Simulation summary

When PbSnZnSe3 (I4mm) (at a pressure of 3 GPa) is calculated with HSE06 hybrid DFT (remark: doubtful: the average over energy may be far from the value at the Fermi level itself, and can even change the other way), the density of states within about 0.2 eV of the Fermi level is 0.067 states/eV per atom. We ran TPSS on Ca2FeCuO4 (Cmmm) and found that its density of states within about 0.2 eV of the Fermi level is 0.257 states/eV per atom, its spin polarisation near the Fermi level is -35.25 % and its largest spin moment on one atom is 2.859 μB. We ran r2SCAN meta-GGA on Rh3Ni7 (C2/m) and found that its density of states within about 0.2 eV of the Fermi level is 1.135 states/eV per atom, its spin polarisation near the Fermi level is -65.31 % and its largest spin moment on one atom is 0.878 μB. We ran r2SCAN meta-GGA on Mo2GaC MAX phase (P63/mmc) (-0.75% [11-20] uniaxial strain) and found that its density of states within about 0.2 eV of the Fermi level is 0.534 states/eV per atom, its energy relative to the unstrained cell is 0.434 meV/atom and its uniaxial stress, positive in tension is -1.465 GPa. When Zr2CoNiPb2 (P-4m2) is calculated with DFT-LDA, the density of states within about 0.2 eV of the Fermi level is 1.263 states/eV per atom and the largest spin moment on one atom is 0.000 μB. We ran r2SCAN meta-GGA on Ni3Cu7 (C2/m) and found that its density of states within about 0.2 eV of the Fermi level is 0.554 states/eV per atom. When MnFe3Sn4 (R3) is calculated with GGA-PBEsol, the density of states within about 0.2 eV of the Fermi level is 0.970 states/eV per atom, the spin polarisation near the Fermi level is -56.03 % and the largest spin moment on one atom is 2.576 μB. We ran BLYP on YO3 (Cmcm) and found that its density of states within about 0.2 eV of the Fermi level is 0.168 states/eV per atom. When TaZnAl2 (P4/mmm) is calculated with WC, the density of states within about 0.2 eV of the Fermi level is 0.441 states/eV per atom, the mean Fermi velocity is 6.010 10⁵ m/s, the shear modulus (Hill average) is 81.74 GPa, the Young's modulus (Hill average) is 204.7 GPa, the energy relative to the I4/mmm structure is 18.67 meV/atom and the Poisson's ratio (Hill average) is 0.252. When NiPt3 (Pm-3m) (cell parameters taken from NiCd3) is calculated with GGA-PBEsol, the density of states within about 0.2 eV of the Fermi level is 2.019 states/eV per atom, the spin polarisation near the Fermi level is -47.06 %, the shear modulus (Hill average) is 30.69 GPa, the Young's modulus (Hill average) is 79.98 GPa, the elastic constant C11 is 109.5 GPa and the elastic constant C12 is 46.64 GPa. When Co4PdCu (P-6) (+1.6% axial strain along [11-20] at fixed cross-section) is calculated with HSE06 hybrid DFT (remark: doubtful: the cells may be in different spin or electronic states, so their differences needn't come from the stated change), the density of states within about 0.2 eV of the Fermi level is 0.390 states/eV per atom, the spin polarisation near the Fermi level is -31.00 % and the largest spin moment on one atom is 2.219 μB. When TiTa2NiSi4 (Pmm2) is calculated with DFT-LDA, the density of states within about 0.2 eV of the Fermi level is 0.661 states/eV per atom. We ran HSE06 hybrid DFT on RhTi4Al5 (P4/mmm) and found that its density of states within about 0.2 eV of the Fermi level is 0.545 states/eV per atom, its shear modulus (Hill average) is 80.91 GPa, its Young's modulus (Hill average) is 201.5 GPa, its elastic constant C11 is 247.5 GPa, its elastic constant C12 is 61.15 GPa and its elastic constant C13 is 97.75 GPa. We ran rev-vdW-DF2 on BiSbSe4 (C2/m) and found that its density of states within about 0.2 eV of the Fermi level is 0.429 states/eV per atom. We ran r2SCAN meta-GGA on ScTa5 (Cm) (at a pressure of 1 GPa) and found that its density of states within about 0.2 eV of the Fermi level is 0.952 states/eV per atom. We ran r2SCAN meta-GGA on Ti2Sn (P63/mmc) (-1.5% [11-20] uniaxial strain) and found that its density of states within about 0.2 eV of the Fermi level is 0.479 states/eV per atom, its energy relative to the unstrained cell is 2.249 meV/atom and its uniaxial stress, positive in tension is -2.605 GPa. We ran MS1 on BaAg2MnTe4 (I222) and found that its density of states within about 0.2 eV of the Fermi level is 0.343 states/eV per atom, its spin polarisation near the Fermi level is 51.88 % and its largest spin moment on one atom is 3.823 μB. We ran HISS+SOC on TaCo2Al5 (I4/mmm) (at a pressure of 6 GPa) and found that its density of states within about 0.2 eV of the Fermi level is 0.097 states/eV per atom. We ran HSE12 on WNi4 (I4/m) (cell parameters taken from MnNi4) and found that its density of states within about 0.2 eV of the Fermi level is 0.438 states/eV per atom. We ran mBEEF on ZrNi2Si2 (I4/mmm) and found that its density of states within about 0.2 eV of the Fermi level is 0.535 states/eV per atom. We ran GGA-PBEsol on Sr6In2O (Fm-3m) and found that its density of states within about 0.2 eV of the Fermi level is 1.213 states/eV per atom, its shear modulus (Hill average) is 10.22 GPa, its Young's modulus (Hill average) is 27.41 GPa, its elastic constant C11 is 32.48 GPa, its elastic constant C12 is 26.82 GPa and its elastic constant C44 is 22.29 GPa. When Au3AgSn3 (Cm) ((100) in-plane biaxial strain of +1%, no out-of-plane cell relaxation) is calculated with DFT-LDA, the density of states within about 0.2 eV of the Fermi level is 0.379 states/eV per atom. When IrPd2AgO6 (R3) is calculated with vdW-DF-cx, the density of states within about 0.2 eV of the Fermi level is 0.658 states/eV per atom. When Cr3In (Pm-3n) is calculated with AM05, the density of states within about 0.2 eV of the Fermi level is 0.858 states/eV per atom.